Ba2TiRuO6 in P4/mmm, neutral O vacancy (next to 1 Ru and 1 Ti), 40-atom cell; HSE12s; electronic DOS in a window of about ±0.4 eV centered on the Fermi energy: 0.221 states/eV per atom